{"formula": "Mg₁₂ScY₃", "sg": "P4/mmm", "xc": "DFT-r2SCAN", "DOS at EF [per eV per atom]": 0.82}
{"formula": "Sn₇La₃", "sg": "Cmmm", "xc": "DFT-r2SCAN", "DOS at EF [per eV per atom]": 0.45}
{"formula": "Sc4MgPdZn2", "sg": "R-3m", "xc": "DFT-r2SCAN", "DOS at EF [per eV per atom]": 0.64}
{"formula": "Rh₄Sr₃As₄", "sg": "Pmmm", "xc": "DFT-r2SCAN", "DOS at EF [per eV per atom]": 0.45}
{"formula": "PaH₂Te", "sg": "Pmmn", "xc": "DFT-r2SCAN", "DOS at EF [per eV per atom]": 0.088}
{"formula": "Bi₂Pb₂KRb", "sg": "Imm2", "xc": "r²SCAN+rVV10", "DOS at EF [per eV per atom]": 0.20}
{"formula": "Ga₂RhNi₅", "sg": "Pbam", "xc": "DFT-r2SCAN", "DOS at EF [per eV per atom]": 0.59}
{"formula": "AlZnZrMg", "sg": "Pmmm", "xc": "DFT-r2SCAN", "DOS at EF [per eV per atom]": 0.35}